Simulation summary

* Ti2Ga3 in P4/m: r2SCAN reflectivity at 450 nm 50 %, reflectivity at 550 nm 49 %, reflectivity at 633 nm 51 %, reflectivity at 650 nm 52 %